Within RPBE//r²SCAN+rVV10, the etch step (*F)2(*O)3AlF → the surface without it + AlF3(g) (AlF3 leaving; once the site has reacted with 3 HF) on clean (0001) facet of α-Al₂O₃ (1.37 nm² surface cell) (remark: not checked against measurements; other bonds change too) is found to have an overall reaction energy to the desorbed products of 4.67 eV and a desorption energy of the product molecule of 3.56 eV.

Within r²SCAN ΔSCF on r²SCAN+rVV10 geometries, a C atom (bonded to 3 H and N; one of 8 alike) of intact adsorbed Mo(NMe2)4 on Ru(0001)-(2×2) with 0.25 ML of O in hcp sites (coverage = 0.99/nm2) (remark: its lab check passed, but had no case like this; partly dissociated, with a bond stretched by over 18%) is found to have an E_B(C 1s) (E_F = 0, calibrated to one experimental line) of 284.92 eV.

The removal of one surface atom as SiF4(g) on restructured a-SiO₂ terminated by free OH after adsorption of 5.5 HF molecules per nm² (1.45 nm² surface cell) was studied in rev-vdW-DF2//r²SCAN+rVV10 (remark: not checked against measurements; a rebuilt layer, which a real surface needn't reach; an upper bound; one patch of a glass that a learned potential made), where its E_removal (easiest site found, any ligands from the surface) equals 0.79 eV.

An O atom (bonded to 4 In; 3.14 Å from the defect) at an O vacancy (charge 0; the missing O was bonded to 1 In, 1 Ga and 1 Zn; nearest metals In at 1.4 Å, Zn at 1.9 Å, Zn at 2.7 Å, Ga at 3.1 Å and In at 3.4 Å) in amorphous 4:2:3 indium-gallium-zinc oxide was studied in HSE06 on r²SCAN geometries (remark: such values missed their lab check; a learned potential made the glass), where its ¹⁷O QCC (C_Q) equals 1.80 MHz.

Within harmonic transition-state theory on rev-vdW-DF2, the conversion of Ta(NH)Cl₄* to Ta(HCl)NCl₃* on N-terminated ε-TaN(10-11) (remark: this method missed its lab check on barriers; a bond is so stretched that an adsorbate may be little more than its pieces; the barrier may be too low, as DFT didn't follow the whole path; the barrier may be far too high, as the path may not begin at the reactant's lowest pose) is found to have a log10(k_f/s⁻¹) at 200 °C of -14.2, a log10(k_f/s⁻¹) at 300 °C of -9.4 and a log10(k_f/s⁻¹) at 400 °C of -6.0.

H substituting for O in a TiN(001)/monoclinic HfO₂(010)/TiN(001) stack carrying 7.5 extra O atoms per nm² (site coordinated to 1 Hf and 1 Ti, 2.0 Å from the electrode's surface plane at interface 1, 9.4×10¹³ cm⁻²) was studied in LAK (remark: one site in one model; the defect moves or rebonds away from this site), where its number of electrons transferred from the defect to the electrode (Bader) equals 1.61 and its Bader charge of the H atom equals 0.65 e.

Ti-doped orthorhombic Pbcn HfO₂ with 6.25% of cation sites doped (on a (001) polar-phase template at -1% epitaxial strain, in its own energetically favored orientation, one Hf₃₀Ti₂O₆₄ quasirandom configuration) was studied in r²SCAN+rVV10 (remark: not checked against measurements), where its pseudocubic short-axis length equals 4.949 Å, its middle pseudocubic lattice parameter equals 5.170 Å and its longest edge of the pseudocubic cell equals 5.649 Å.

A Zn atom (neighbours O at 1.97, 1.98 and 1.98 Å; H at 1.59 Å; nearest metal Zn at 2.84 Å; 1.59 Å from the defect) at an O vacancy holding one H (charge -1; as H on metal; the missing O was bonded to 2 In and 2 Zn; nearest metals In at 1.6 Å, In at 1.9 Å, In at 2.5 Å, Zn at 2.5 Å and Zn at 2.8 Å) in amorphous 5:1:6 indium-gallium-zinc oxide was studied in LAK ΔSCF on r²SCAN geometries (remark: not checked against measurements; a learned potential made the glass; it may ionize in a larger cell; metals trap two of the electrons, and in HSE06 such forms are almost never as stable as charge +1; includes a lasting rearrangement of the glass; without the cell's charged background, about 0.2 eV higher per unit of positive charge), where its Zn 2p BE shift vs. mean Zn BE of the defect-free film equals -0.11 eV.

The band of the N-H stretch of hydrogen-bonded NH bonded to two Si (mixed with the N-H stretch of weakly hydrogen-bonded NH bonded to two Si; one mode per cell) at the reacting site after the step Mo(CO)6 → Mo(CO)5* + CO on β-phase Si₃N₄ (0001) surface with areal densities of 6.0 NH₂/nm² and 6.0 NH/nm² (cell area 1.5 nm²) was studied in rev-vdW-DF2 (remark: the product may have lower forms), where its average length of the stretching bonds equals 1.026 Å.

the Si adatom on Si-terminated fluorite NiSi2(111) (ideal cut, lowest-energy termination) was studied in RPBE (remark: not checked against measurements; which defect holds an off-stoichiometry is unsure; this ideal face wouldn't be stable in equilibrium), where its effective formation energy at 300 °C relative to the stoichiometric bulk crystal equals -0.26 eV.

the reaction Al(CH3)3* → Al(CH3)2* + CH3* on Al/Ni-terminated NiAl(110) precovered with 7.5 Cl per nm² (surface cell area 0.94 nm²) was studied in harmonic transition-state theory on RPBE//rev-vdW-DF2 (remark: the layer rearranges into a higher form than its reference, and a lower one may exist), where its log10 of the reverse reaction rate per site in s⁻¹ at unit coverages and 300 °C equals 2.2.

Within harmonic transition-state theory on r²SCAN+rVV10//rev-vdW-DF2, the loss of one O atom from adsorbed MoO₂Cl₂ to the Mo(110) surface, leaving MoOCl₂* and O*, at a silicon precoverage of 10.7 atoms per nm² (surface cell area 1.12 nm²) (remark: the same calculation in rev-vdW-DF2 missed its lab check on clean surfaces' barriers; an adsorbed state may be short-lived; the barrier may be too high, as the path starts above the reactants' lowest state; the saddle has no imaginary mode on a rigid slab; the surface itself rearranges; may be too fast, as any rise to the separated fragments isn't counted) is found to have a log10(k_f/s⁻¹) at 200 °C of 3.2, a log10(k_f/s⁻¹) at 300 °C of 4.8 and a log10(k_f/s⁻¹) at 400 °C of 6.0.